| compound | case | method | remark | distance from the Ag solute to the nearest O atom [angstrom] | distance from the Ag solute to the nearest Al atom [angstrom] | distance from the Ag solute to the nearest Rh atom [angstrom] | atomic volume of the Ag solute (Voronoi) [Å³] |
|---|---|---|---|---|---|---|---|
| Ag at the coincidence interface of Rh(111) with Al-terminated α-Al2O3(0001) | most stable site, one solute atom per 0.75 nm², matched at 3:1 surface cells, rotated by 30°, Al2O3 strained by -2.2% and -2.2% | r2SCAN | an idealized interface, with no sites tried inside the Al2O3; the host has moments that may be an artifact | 2.44 | 2.55 | 2.67 | 14.4 |